- SnZnS2 [Cm, #8], two-dimensional crystal, layer count 2: rev-vdW-DF2 (remark: doubtful) ionisation energy 6.0 eV